TASK gives an O vacancy decorated with 2 H atoms in the interfacial region of amorphous HfO2 on monolayer WS2 (z = 1.1 Å into amorphous HfO2, with z = 0 at interface 1) (remark: one site in one model; one charge is only metastable; the same calculation in HSE06 missed its lab check) a trap energy above the valence band of 1L WS2, +2/+1 transition of 3.58 eV and a trap energy above the valence band of 1L WS2, +2/0 transition of 2.27 eV.